Simulation summary

crystal, space group, functional, "⟨dNN⟩ (Cr site, 8-fold coordination) [Å]"
monoclinic intermetallic Nb10Cr, #12, DFT (r2SCAN), 2.767